Q: What does ωB97M-V//ωB97X-D3(BJ) give for the gas-phase dissociative electron attachment e⁻ + RhFCl2 → RhCl2⁻ + F (remark: not checked against measurements)?
A: The E_th (thermochemical, 0 K) is -0.65 eV.

Task: estimate the PBE0-D3(BJ)//ωB97X-D3(BJ) result for the reaction Cu(OH)(g) + e⁻ → Cu(g) + OH⁺(g) + 2e⁻ (remark: not checked against measurements).
Answer: E_th (thermochemical, 0 K) 15.87 eV

Q: What does r²SCAN-D4//ωB97X-D3(BJ) give for the gas-phase dissociative ionization e⁻ + VCl → V⁺ + Cl + 2 e⁻ (remark: not checked against measurements)?
A: The E_th (thermochemical, 0 K) is 11.31 eV.

Q: What does PBE0-D3(BJ)//ωB97X-D3(BJ) give for the gas-phase electron-impact dissociative ionization e + RuBr(CO)4 → RuBr(CO)3⁺ + CO + 2e (remark: not checked against measurements)?
A: The E_th (thermochemical, 0 K) is 9.15 eV.